| compound | system | method | remark | stable charge with the Fermi level at the VBM of amorphous InGaZnO4 [e] | stable charge with the Fermi level at the CBM of amorphous InGaZnO4 [e] |
|---|---|---|---|---|---|
| an O vacancy with added H near the interface of amorphous SiO2 on amorphous InGaZnO4 (model 2) | 0.5 Å into the amorphous InGaZnO4 from interface 1 | TASK | one site in one model; shallow levels aren't counted; the passivant doesn't stay bonded at the defect; includes a wider rearrangement of the stack | 3 | 1 |
| O vacancy decorated with 2 H atoms near the amorphous Al<sub>2</sub>O<sub>3</sub>/amorphous InGaZnO<sub>4</sub> interface | 0.2 Å into the amorphous InGaZnO4 from interface 1 | r2SCAN meta-GGA | one site in one model; shallow levels aren't counted; the passivant doesn't stay bonded at the defect; its depth differs with its charge | 4 | 2 |